## Sr4Ir2CdIn3 (Cm)
r²SCAN+SOC results
remark: doubtful: it includes the strain energy of another functional's geometry
energy of mixing from Sr2IrCd2 and Sr2IrIn2 in the C2/m structure: 12.12 meV/atom